Q: What does SevenNet-l3i5 (machine-learned potential) give for Al4Ga3InLa2 (Amm2) (-1.6% [001] uniaxial strain)?
A: The ΔE vs. the undeformed cell is 0.918 meV atom⁻¹ and the uniaxial stress (tension positive) is -0.845 GPa.

Task: estimate the DFT-r2SCAN result for ZnCuAgGeSe4 (I-4) (remark: without LO-TO splitting).
Answer: highest phonon wavenumber at q = 0 (without LO–TO splitting) 249 cm-1

Task: estimate the DFT-r2SCAN result for CuPdSb2 (P-3m1) (with the lattice vectors of PdAuSb2).
Answer: density of states within about 0.2 eV of the Fermi energy 0.374 states/eV per atom, average vF 7.687 10⁵ m/s, direction-averaged ωp 5.994 eV, ωp (basal plane) 6.395 eV, Drude plasma frequency for light polarized along c 5.098 eV and orientationally averaged ρλ figure of merit 12.68 10⁻¹⁶ Ω m²

Q: What does DFT-r2SCAN give for Cr2HfN (P4/nmm)?
A: The calculated density is 10.41 g/cm3, the mean nearest-neighbour (NN) spacing is 2.212 angstrom, the lattice parameter a is 3.051 angstrom, the c lattice constant is 10.16 angstrom and the mean distance between the Cr site and its first-shell neighbors is 2.515 angstrom.

Q: What does DFT-HSE06 give for Ga4PAsSb2 (Pmm2)?
A: The lowest q = 0 optical phonon frequency ν_opt (minus sign if imaginary) is 60.01 cm-1.

Task: estimate the DFT-PBEsol result for delafossite InAgO2 (+2% [11-20] uniaxial strain).
Answer: lowest q = 0 optical phonon frequency ν_opt (minus sign if imaginary) 83.32 cm-1

Task: estimate the DFT (LDA) result for Sn2Cd2PSb3 (C2) (remark: doubtful: it includes the strain energy of another functional's geometry).
Answer: ΔHf 0.01 eV/atom

Q: What does DFT-PBEsol give for Ga2Cu2ZrY (P-6m2)?
A: The lowest q = 0 optical phonon frequency ν_opt (minus sign if imaginary) is 77.94 cm-1.